Sr3Si2P4 [C2/c]
functional: r²SCAN+rVV10
vibrational contribution to the free energy at 50 K: 41 meV per atom
vibrational contribution to the free energy at 100 K: 38 meV per atom
vibrational contribution to the free energy at 200 K: 23 meV per atom
vibrational contribution to the free energy at 298 K: -2 meV per atom
vibrational contribution to the free energy at 600 K: -121 meV per atom
vibrational contribution to the free energy at 1000 K: -336 meV per atom

Y3CuSnS7 [P6_3]
functional: DFT (r2SCAN)
vibrational contribution to the free energy at 50 K: 36 meV per atom
vibrational contribution to the free energy at 100 K: 33 meV per atom
vibrational contribution to the free energy at 200 K: 16 meV per atom
vibrational contribution to the free energy at 298 K: -12 meV per atom
vibrational contribution to the free energy at 600 K: -138 meV per atom
vibrational contribution to the free energy at 1000 K: -364 meV per atom

PbYCuS3 [Pnma]
functional: DFT (r2SCAN)
vibrational contribution to the free energy at 50 K: 29 meV per atom
vibrational contribution to the free energy at 100 K: 24 meV per atom
vibrational contribution to the free energy at 200 K: 1 meV per atom
vibrational contribution to the free energy at 298 K: -32 meV per atom
vibrational contribution to the free energy at 600 K: -176 meV per atom
vibrational contribution to the free energy at 1000 K: -427 meV per atom

murdochite-type Ni6MnO8
functional: r²SCAN+U
vibrational contribution to the free energy at 50 K: 66 meV per atom
vibrational contribution to the free energy at 100 K: 65 meV per atom
vibrational contribution to the free energy at 200 K: 58 meV per atom
vibrational contribution to the free energy at 298 K: 43 meV per atom
vibrational contribution to the free energy at 600 K: -37 meV per atom
vibrational contribution to the free energy at 1000 K: -199 meV per atom

ScGaAl2S6 [C2/c]
functional: DFT (r2SCAN)
vibrational contribution to the free energy at 50 K: 45 meV per atom
vibrational contribution to the free energy at 100 K: 43 meV per atom
vibrational contribution to the free energy at 200 K: 29 meV per atom
vibrational contribution to the free energy at 298 K: 6 meV per atom
vibrational contribution to the free energy at 600 K: -105 meV per atom
vibrational contribution to the free energy at 1000 K: -310 meV per atom

Ag2CdSiS4 [I-42m]
functional: DFT (r2SCAN)
vibrational contribution to the free energy at 50 K: 37 meV per atom
vibrational contribution to the free energy at 100 K: 31 meV per atom
vibrational contribution to the free energy at 200 K: 9 meV per atom
vibrational contribution to the free energy at 298 K: -22 meV per atom
vibrational contribution to the free energy at 600 K: -160 meV per atom
vibrational contribution to the free energy at 1000 K: -402 meV per atom

pyrite-type GeN2 [Pa-3]
functional: DFT (r2SCAN)
vibrational contribution to the free energy at 50 K: 100 meV per atom
vibrational contribution to the free energy at 100 K: 100 meV per atom
vibrational contribution to the free energy at 200 K: 96 meV per atom
vibrational contribution to the free energy at 298 K: 88 meV per atom
vibrational contribution to the free energy at 600 K: 33 meV per atom
vibrational contribution to the free energy at 1000 K: -91 meV per atom

Cs2SeBr4 [I4/mmm]
functional: r²SCAN+rVV10
vibrational contribution to the free energy at 50 K: 13 meV per atom
vibrational contribution to the free energy at 100 K: 3 meV per atom
vibrational contribution to the free energy at 200 K: -34 meV per atom
vibrational contribution to the free energy at 298 K: -82 meV per atom
vibrational contribution to the free energy at 600 K: -274 meV per atom
vibrational contribution to the free energy at 1000 K: -590 meV per atom

Er(SeO3)F [P2_1/c]
functional: DFT (r2SCAN)
vibrational contribution to the free energy at 50 K: 62 meV per atom
vibrational contribution to the free energy at 100 K: 60 meV per atom
vibrational contribution to the free energy at 200 K: 49 meV per atom
vibrational contribution to the free energy at 298 K: 30 meV per atom
vibrational contribution to the free energy at 600 K: -66 meV per atom
vibrational contribution to the free energy at 1000 K: -248 meV per atom

bandylite (Cu[B(OH)4]Cl)
functional: DFT (r2SCAN)
vibrational contribution to the free energy at 50 K: 170 meV per atom
vibrational contribution to the free energy at 100 K: 168 meV per atom
vibrational contribution to the free energy at 200 K: 162 meV per atom
vibrational contribution to the free energy at 298 K: 150 meV per atom
vibrational contribution to the free energy at 600 K: 90 meV per atom
vibrational contribution to the free energy at 1000 K: -34 meV per atom

NaCoRuCl6 [C2]
functional: r²SCAN+U
vibrational contribution to the free energy at 50 K: 33 meV per atom
vibrational contribution to the free energy at 100 K: 29 meV per atom
vibrational contribution to the free energy at 200 K: 10 meV per atom
vibrational contribution to the free energy at 298 K: -19 meV per atom
vibrational contribution to the free energy at 600 K: -152 meV per atom
vibrational contribution to the free energy at 1000 K: -387 meV per atom

NaHF2 [R-3m]
functional: DFT (r2SCAN)
vibrational contribution to the free energy at 50 K: 94 meV per atom
vibrational contribution to the free energy at 100 K: 92 meV per atom
vibrational contribution to the free energy at 200 K: 81 meV per atom
vibrational contribution to the free energy at 298 K: 62 meV per atom
vibrational contribution to the free energy at 600 K: -28 meV per atom
vibrational contribution to the free energy at 1000 K: -197 meV per atom

ZnP2N4 [R-3]
functional: DFT (r2SCAN)
vibrational contribution to the free energy at 50 K: 107 meV per atom
vibrational contribution to the free energy at 100 K: 107 meV per atom
vibrational contribution to the free energy at 200 K: 102 meV per atom
vibrational contribution to the free energy at 298 K: 93 meV per atom
vibrational contribution to the free energy at 600 K: 36 meV per atom
vibrational contribution to the free energy at 1000 K: -89 meV per atom

LiLa2IrO6 [P2_1/c]
functional: DFT (r2SCAN)
vibrational contribution to the free energy at 50 K: 59 meV per atom
vibrational contribution to the free energy at 100 K: 57 meV per atom
vibrational contribution to the free energy at 200 K: 46 meV per atom
vibrational contribution to the free energy at 298 K: 27 meV per atom
vibrational contribution to the free energy at 600 K: -69 meV per atom
vibrational contribution to the free energy at 1000 K: -252 meV per atom

YRh3B2 [P6/mmm]
functional: DFT (r2SCAN)
vibrational contribution to the free energy at 50 K: 46 meV per atom
vibrational contribution to the free energy at 100 K: 43 meV per atom
vibrational contribution to the free energy at 200 K: 28 meV per atom
vibrational contribution to the free energy at 298 K: 3 meV per atom
vibrational contribution to the free energy at 600 K: -111 meV per atom
vibrational contribution to the free energy at 1000 K: -321 meV per atom

β-ZnC2O4
functional: DFT (r2SCAN)
vibrational contribution to the free energy at 50 K: 113 meV per atom
vibrational contribution to the free energy at 100 K: 111 meV per atom
vibrational contribution to the free energy at 200 K: 103 meV per atom
vibrational contribution to the free energy at 298 K: 89 meV per atom
vibrational contribution to the free energy at 600 K: 17 meV per atom
vibrational contribution to the free energy at 1000 K: -126 meV per atom

Hf5BN4 [I4/m]
functional: DFT (r2SCAN)
vibrational contribution to the free energy at 50 K: 61 meV per atom
vibrational contribution to the free energy at 100 K: 59 meV per atom
vibrational contribution to the free energy at 200 K: 48 meV per atom
vibrational contribution to the free energy at 298 K: 29 meV per atom
vibrational contribution to the free energy at 600 K: -66 meV per atom
vibrational contribution to the free energy at 1000 K: -248 meV per atom

In2PaBr6 [P2_1/c]
functional: r²SCAN+rVV10
vibrational contribution to the free energy at 50 K: 12 meV per atom
vibrational contribution to the free energy at 100 K: 0.0 meV per atom
vibrational contribution to the free energy at 200 K: -39 meV per atom
vibrational contribution to the free energy at 298 K: -89 meV per atom
vibrational contribution to the free energy at 600 K: -289 meV per atom
vibrational contribution to the free energy at 1000 K: -615 meV per atom

InSbS [C2/m]
functional: r²SCAN+rVV10
vibrational contribution to the free energy at 50 K: 27 meV per atom
vibrational contribution to the free energy at 100 K: 21 meV per atom
vibrational contribution to the free energy at 200 K: -4 meV per atom
vibrational contribution to the free energy at 298 K: -39 meV per atom
vibrational contribution to the free energy at 600 K: -190 meV per atom
vibrational contribution to the free energy at 1000 K: -450 meV per atom

CsNiCl3-type CsCdBr3
functional: r²SCAN+rVV10
vibrational contribution to the free energy at 50 K: 13 meV per atom
vibrational contribution to the free energy at 100 K: 3 meV per atom
vibrational contribution to the free energy at 200 K: -33 meV per atom
vibrational contribution to the free energy at 298 K: -81 meV per atom
vibrational contribution to the free energy at 600 K: -272 meV per atom
vibrational contribution to the free energy at 1000 K: -585 meV per atom

KNaTe [Pnma]
functional: r²SCAN+rVV10
vibrational contribution to the free energy at 50 K: 19 meV per atom
vibrational contribution to the free energy at 100 K: 12 meV per atom
vibrational contribution to the free energy at 200 K: -16 meV per atom
vibrational contribution to the free energy at 298 K: -55 meV per atom
vibrational contribution to the free energy at 600 K: -221 meV per atom
vibrational contribution to the free energy at 1000 K: -501 meV per atom

Mg6ZrS8 [Fm-3m]
functional: DFT (r2SCAN)
vibrational contribution to the free energy at 50 K: 41 meV per atom
vibrational contribution to the free energy at 100 K: 39 meV per atom
vibrational contribution to the free energy at 200 K: 26 meV per atom
vibrational contribution to the free energy at 298 K: 4 meV per atom
vibrational contribution to the free energy at 600 K: -107 meV per atom
vibrational contribution to the free energy at 1000 K: -313 meV per atom

Nb7B6C3 [Cmmm]
functional: DFT (r2SCAN)
vibrational contribution to the free energy at 50 K: 80 meV per atom
vibrational contribution to the free energy at 100 K: 79 meV per atom
vibrational contribution to the free energy at 200 K: 73 meV per atom
vibrational contribution to the free energy at 298 K: 61 meV per atom
vibrational contribution to the free energy at 600 K: -10 meV per atom
vibrational contribution to the free energy at 1000 K: -158 meV per atom

Mg2MnO4 [Cmmm]
functional: r²SCAN+U
vibrational contribution to the free energy at 50 K: 78 meV per atom
vibrational contribution to the free energy at 100 K: 78 meV per atom
vibrational contribution to the free energy at 200 K: 73 meV per atom
vibrational contribution to the free energy at 298 K: 63 meV per atom
vibrational contribution to the free energy at 600 K: -3 meV per atom
vibrational contribution to the free energy at 1000 K: -145 meV per atom

Fe2CuGe2 [Pmma]
functional: DFT (r2SCAN)
vibrational contribution to the free energy at 50 K: 34 meV per atom
vibrational contribution to the free energy at 100 K: 30 meV per atom
vibrational contribution to the free energy at 200 K: 14 meV per atom
vibrational contribution to the free energy at 298 K: -14 meV per atom
vibrational contribution to the free energy at 600 K: -141 meV per atom
vibrational contribution to the free energy at 1000 K: -368 meV per atom

La4MnOS6 [P6_3mc]
functional: DFT (r2SCAN)
vibrational contribution to the free energy at 50 K: 33 meV per atom
vibrational contribution to the free energy at 100 K: 29 meV per atom
vibrational contribution to the free energy at 200 K: 9 meV per atom
vibrational contribution to the free energy at 298 K: -20 meV per atom
vibrational contribution to the free energy at 600 K: -154 meV per atom
vibrational contribution to the free energy at 1000 K: -391 meV per atom

BaMo2O2(P2O7)2 [P21/c]
functional: r²SCAN+U
vibrational contribution to the free energy at 50 K: 91 meV per atom
vibrational contribution to the free energy at 100 K: 90 meV per atom
vibrational contribution to the free energy at 200 K: 81 meV per atom
vibrational contribution to the free energy at 298 K: 65 meV per atom
vibrational contribution to the free energy at 600 K: -13 meV per atom
vibrational contribution to the free energy at 1000 K: -167 meV per atom

trirutile CoSb2O6
functional: r²SCAN+U
vibrational contribution to the free energy at 50 K: 74 meV per atom
vibrational contribution to the free energy at 100 K: 73 meV per atom
vibrational contribution to the free energy at 200 K: 66 meV per atom
vibrational contribution to the free energy at 298 K: 52 meV per atom
vibrational contribution to the free energy at 600 K: -25 meV per atom
vibrational contribution to the free energy at 1000 K: -182 meV per atom

TlPdF3 [Pm-3m]
functional: DFT (r2SCAN)
vibrational contribution to the free energy at 50 K: 31 meV per atom
vibrational contribution to the free energy at 100 K: 24 meV per atom
vibrational contribution to the free energy at 200 K: 0.0 meV per atom
vibrational contribution to the free energy at 298 K: -35 meV per atom
vibrational contribution to the free energy at 600 K: -184 meV per atom
vibrational contribution to the free energy at 1000 K: -440 meV per atom

Nb3SeI3Br4 [P3m1]
functional: r²SCAN+rVV10
vibrational contribution to the free energy at 50 K: 26 meV per atom
vibrational contribution to the free energy at 100 K: 21 meV per atom
vibrational contribution to the free energy at 200 K: -2 meV per atom
vibrational contribution to the free energy at 298 K: -36 meV per atom
vibrational contribution to the free energy at 600 K: -184 meV per atom
vibrational contribution to the free energy at 1000 K: -439 meV per atom

β-Li2SO4 [P21/c]
functional: DFT (r2SCAN)
vibrational contribution to the free energy at 50 K: 94 meV per atom
vibrational contribution to the free energy at 100 K: 93 meV per atom
vibrational contribution to the free energy at 200 K: 85 meV per atom
vibrational contribution to the free energy at 298 K: 72 meV per atom
vibrational contribution to the free energy at 600 K: 1 meV per atom
vibrational contribution to the free energy at 1000 K: -144 meV per atom

MgS [R3m]
functional: DFT (r2SCAN)
vibrational contribution to the free energy at 50 K: 46 meV per atom
vibrational contribution to the free energy at 100 K: 44 meV per atom
vibrational contribution to the free energy at 200 K: 32 meV per atom
vibrational contribution to the free energy at 298 K: 10 meV per atom
vibrational contribution to the free energy at 600 K: -96 meV per atom
vibrational contribution to the free energy at 1000 K: -295 meV per atom